DFT results

Formula; Space group; Theory; Remark; Mixing enthalpy with respect to P1 Rb2Sb2SSe3 and P1 Rb2Sb2STe3 [meV/atom]
ordered RbSbS0.5Te0.5Se; P1, No. 1; DFT (r2SCAN); doubtful: the cell and its end members may not have kept one structure; 6.340
ordered RbSbS0.5TeSe0.5; P1, No. 1; DFT-LDA; doubtful: it includes the strain energy of another functional's geometry; 13.81